{"formula": "CaSc2TiO6", "sg": "No. 146", "case": "Zr replacing Sc, 3a site at (0, 0, 0.22)", "xc": "r2SCAN with HSE06 band edges", "remark": "further charges may be stable", "unpaired-spin count for q = +1": 0.00, "unpaired-spin count for q = 0": 1}
{"formula": "Tb5Si3B", "sg": "No. 193", "case": "(10-10)-oriented surface, Si-terminated, with Tb beneath", "xc": "r2SCAN", "specific surface energy [J/m^2]": 1.27}
{"formula": "β-divanadium nitride", "case": "dilute limit of Si doping", "xc": "r2SCAN", "remark": "it replaces V; with a chemical potential of -0.57 eV for the replaced atom", "solution enthalpy referenced to the pure solute element [eV]": 2.15}
{"formula": "BaGa4O7", "sg": "P63/m", "case": "(10-11) surface, ending in O over O and Ga", "xc": "r2SCAN", "outward relaxation of surface O atoms relative to the slab center [Å]": 0.05}
{"formula": "Y5Mg4Pd", "sg": "No. 123", "case": "(100)-oriented surface, terminated by 5 Y, with Mg4Pd beneath", "xc": "r2SCAN", "electron work function [eV]": 3.03}
{"formula": "SrCu4Sn2", "sg": "No. 140", "case": "dilute limit of In doping", "xc": "r2SCAN", "remark": "it replaces Sn", "heat of solution ΔH_sol at the solubility limit [eV]": 0.16, "volume difference relative to the pure host [Å³ per solute atom]": 0.1}
{"formula": "lithium orthoniobate (Li3NbO4)", "sg": "No. 13", "case": "F replacing O, at (0.26, 0.14, 0.02), Wyckoff 4g, synthesis conditions most conducive to this defect", "xc": "r2SCAN with HSE06 band edges", "formation energy (charge +1, Fermi level at VBM) [eV]": -3.05, "formation energy (charge 0, Fermi level at VBM) [eV]": 1.03, "formation energy (charge -1, Fermi level at VBM) [eV]": 5.43}
{"formula": "K-phase YSiO2N", "sg": "No. 15", "case": "(010)-oriented surface, terminated by 4 O, with Y, a half-occupied layer of Y and 2 Si beneath", "xc": "r2SCAN", "occupied surface-state energy referenced to the valence band top [eV]": 0.70, "offset of the empty surface band minimum below the bulk CBM [eV]": 2.13, "direction-averaged surface stress (tensile positive) [N/m]": 0.4}
{"formula": "ordered Hf0.875Zr0.125O2", "sg": "No. 119", "case": "(001)-oriented surface, terminated by 4 O, with Hf3Zr beneath, from the bulk band edges", "xc": "HSE06", "electron affinity (EA) [eV]": 2.81}
{"formula": "Ga2SbAs", "sg": "I-42d", "case": "C on As's site, in the growth that favours it most", "xc": "r2SCAN+rVV10 with HSE06 band edges", "formation energy with the Fermi level at midgap [eV]": 1.47}
{"formula": "LaCuTeS", "sg": "P21/c", "case": "Zr on La's site, in the growth that favours it most", "xc": "r2SCAN with HSE06 band edges", "remark": "further charges may be stable", "formation energy (charge +1, Fermi level at VBM) [eV]": 0.61, "formation energy (charge -1, Fermi level at VBM) [eV]": 2.89}
{"formula": "Ba2HfSe2S2", "sg": "No. 139", "case": "Cr replacing Hf, growth conditions most conducive to defect formation", "xc": "r2SCAN+rVV10 with HSE06 band edges", "remark": "further charges may be stable", "formation energy with the Fermi level at midgap [eV]": 0.43}
{"formula": "β-Si3N4", "sg": "P63/m", "case": "Ti on Si's site next to a vacancy of N", "xc": "PBE0", "(3+/+) thermodynamic transition level above the valence band edge [eV]": 0.70, "(+/0) thermodynamic transition level above the valence band edge [eV]": 2.24, "(0/−) thermodynamic transition level above the valence band edge [eV]": 3.21, "(−/2−) thermodynamic transition level above the valence band edge [eV]": 4.32, "(2−/3−) thermodynamic transition level above the valence band edge [eV]": 5.95}
{"formula": "ordered Mg0.5Cd0.5Te", "sg": "No. 8", "case": "vacancy on the Cd sublattice, 2a site at (0.75, 0, 0.25)", "xc": "r2SCAN+rVV10 with HSE06 band edges", "unpaired-spin count for q = +2": 0.00, "unpaired-spin count for q = -1": 1, "unpaired-spin count for q = -2": 0.00}
{"formula": "Bi2Te0.333Se2.667", "sg": "R-3m", "case": "random alloy", "xc": "r2SCAN+rVV10", "E_form [eV/atom]": -0.41}
{"formula": "LaAgOTe", "sg": "P4/nmm", "case": "Sr on Ag's site", "xc": "r2SCAN with HSE06 band edges", "remark": "further charges may be stable", "(+/−) thermodynamic transition level above the valence band edge [eV]": 1.75, "(+/−) thermodynamic transition level below the conduction band edge [eV]": 0.65, "(−/3−) thermodynamic transition level above the valence band edge [eV]": 2.08, "(−/3−) thermodynamic transition level below the conduction band edge [eV]": 0.31}
{"formula": "cadmium silicon phosphide chalcopyrite", "case": "As replacing Si", "xc": "r2SCAN with HSE06 band edges", "(+/0) thermodynamic transition level above the valence band edge [eV]": 1.46, "(+/0) thermodynamic transition level below the conduction band edge [eV]": 0.56, "(0/−) thermodynamic transition level above the valence band edge [eV]": 1.86, "(0/−) thermodynamic transition level below the conduction band edge [eV]": 0.16}
{"formula": "BaHfSi3O9", "sg": "P-6c2", "case": "P on Si's site", "xc": "HSE06", "(+/−) thermodynamic transition level above the valence band edge [eV]": 5.13, "(+/−) thermodynamic transition level below the conduction band edge [eV]": 1.35}
{"formula": "Ag4CuF5", "sg": "No. 87", "case": "(110)-oriented surface, terminated by a half-occupied layer of F, with Ag beneath", "xc": "r2SCAN", "electron work function [eV]": 6.25}
{"formula": "zinc oxide (ZnO)", "case": "pair made of H in an interstitial position and a vacancy on the O sublattice", "xc": "HSE06", "remark": "the atom fills the vacancy", "metastable (2+/+) thermodynamic transition level above the valence band edge [eV]": 0.16, "metastable (2+/+) thermodynamic transition level below the conduction band edge [eV]": 2.37}
{"formula": "ordered Hf0.5Zr0.5O2", "sg": "No. 7", "case": "pair made of W replacing Hf and Al replacing Hf, ordered arrangement of the alloy atoms", "xc": "PBE0", "pairing energy (Al(Hf)^{0} + W(Hf)^{2+} → (Al(Hf)–W(Hf))^{2+}, isolated defects minus complex) [eV]": 0.47, "pairing energy (Al(Hf)^{-} + W(Hf)^{2+} → (Al(Hf)–W(Hf))^{+}, isolated defects minus complex) [eV]": 0.75, "pairing energy (Al(Hf)^{-} + W(Hf)^{+} → (Al(Hf)–W(Hf))^{0}, isolated defects minus complex) [eV]": 0.46, "pairing energy (Al(Hf)^{-} + W(Hf)^{0} → (Al(Hf)–W(Hf))^{-}, isolated defects minus complex) [eV]": 0.05, "pairing energy (Al(Hf)^{-} + W(Hf)^{-} → (Al(Hf)–W(Hf))^{2-}, isolated defects minus complex) [eV]": 0.09}
{"formula": "KSc2F7", "sg": "No. 65", "case": "Mg replacing Sc", "xc": "r2SCAN with HSE06 band edges", "remark": "further charges may be stable", "zero-phonon energy for electron capture at a centre of charge 0 [eV]": 5.24, "relaxation energy for electron capture in charge state 0 [eV]": 2.61, "avg. phonon energy (e⁻ capture at q = 0) [meV]": 62, "Huang–Rhys factor S (lower bound, electron capture, q = 0)": 42.2, "classical electron capture barrier ΔEb (initial charge 0) [eV]": 0.66, "PL peak position for radiative electron capture by the 0 charge state [eV]": 2.63}
{"formula": "MgCd2Cl6", "sg": "C2/m", "xc": "r2SCAN+rVV10", "layer exfoliation energy [meV/Å²]": 11.6, "E_exf [meV atom⁻¹]": 48, "ionization potential (IP) of the isolated layer [eV]": 8.32, "electron affinity of an isolated layer [eV]": 3.42}
{"formula": "Y2NS", "sg": "No. 166", "case": "(10-11)-oriented surface, terminated by a half-occupied layer of N, with Y beneath", "xc": "r2SCAN", "direction-averaged surface stress (tensile positive) [N/m]": -1.1}
{"formula": "Ba2SrTeO6", "sg": "No. 148", "case": "vacancy on the Ba sublattice", "xc": "HSE06", "remark": "further charges may be stable", "(0/−) thermodynamic transition level above the valence band edge [eV]": 0.77, "(0/−) thermodynamic transition level below the conduction band edge [eV]": 4.51, "(−/2−) thermodynamic transition level above the valence band edge [eV]": 0.93, "(−/2−) thermodynamic transition level below the conduction band edge [eV]": 4.35}
{"formula": "CrMnAs", "sg": "No. 129", "case": "(001)-oriented surface, Mn-terminated, with As beneath", "xc": "r2SCAN", "sphere-integrated magnetic moment of the topmost manganese atoms [μ_B]": 4.20, "sphere-integrated magnetic moment of the topmost chromium atoms [μ_B]": 3.13}
{"formula": "Cu2HgSiTe3Se", "sg": "Cm", "case": "F on Se's site", "xc": "r2SCAN+rVV10 with HSE06 band edges", "(+/0) thermodynamic transition level above the valence band edge [eV]": 0.70, "(+/0) thermodynamic transition level below the conduction band edge [eV]": 0.01}
{"formula": "CaZn2As2", "sg": "No. 164", "case": "(10-12)-oriented surface, terminated by a half-occupied layer of Ca, with Zn beneath, from the bulk band edges", "xc": "r2SCAN", "electron affinity (EA) [eV]": 2.53}
{"formula": "BaZn2O3", "sg": "No. 71", "case": "(001)-oriented surface, Zn-terminated, with O beneath, from the bulk band edges", "xc": "r2SCAN", "electron affinity (EA) [eV]": 2.71}
{"formula": "TiSn7O16", "sg": "Immm", "case": "interstitial Sn", "xc": "HSE06", "remark": "further charges may be stable", "(4+/3+) thermodynamic transition level above the valence band edge [eV]": 2.40, "(4+/3+) thermodynamic transition level below the conduction band edge [eV]": 0.99, "(+/0) thermodynamic transition level above the valence band edge [eV]": 3.37, "(+/0) thermodynamic transition level below the conduction band edge [eV]": 0.02}
{"formula": "Zn2MoO4(TeO3)", "sg": "P21", "case": "(001) surface, ending in ZnO over O, from the bulk band edges", "xc": "HSE06", "valence band maximum below the vacuum level [eV]": 8.14}
{"formula": "Ba2LaFe3O9", "sg": "No. 164", "case": "(10-11)-oriented surface, terminated by a half-occupied layer of FeO2, with Ba beneath, from the bulk band edges", "xc": "HSE06", "electron affinity (EA) [eV]": 4.44}